| Formula | Case | Method | Remark | ⟨E_seg⟩ per solute atom (from its most stable bulk Al3Sc site, negative if bound) [eV] |
|---|---|---|---|---|
| H at the asymmetric 35.4° grain boundary (1 -4 1)/(-11 -4 5) (Σ27) in L12 Al3Sc | most stable arrangement found, 1.88 solute atoms per nm² | RPBE | not checked against measurements | -0.82 |